The recoil ejection of HfF3 from the surface of rearranged form of fluorinated monoclinic HfO2(-111), with F, then modified (O replaced by 2 F: 0.8 per nm²) (recoil: 9.752 eV to whole HfF3, direction: outward normal, Hf-F bonds to surface: 3, depth of group's Hf below highest atom: 1.07 Å, cell: 1.31 nm², temperature: 0 K, one trajectory) was studied in r²SCAN molecular dynamics (remark: may be off, as the trajectory didn't conserve energy well), where its maximum displacement magnitude among slab atoms when the HfF3 has just cleared the surface equals 0.68 Å.

Within r²SCAN molecular dynamics, the recoil ejection of SiHCl2 from the surface of H-covered Si(110) (one H on each first-layer Si) after incorporating 4.8 HCl units per nm² of surface (recoil: 4.862 eV to whole SiHCl2, direction: outward normal, surface attachment: 1 Si-Si bond, depth of group's Si below highest atom: 1.91 Å, cell: 1.25 nm², temperature: 0 K, one trajectory) (remark: may be off, as the trajectory didn't conserve energy well) is found to have a maximum displacement magnitude among slab atoms when the SiHCl2 has just cleared the surface of 2.19 Å.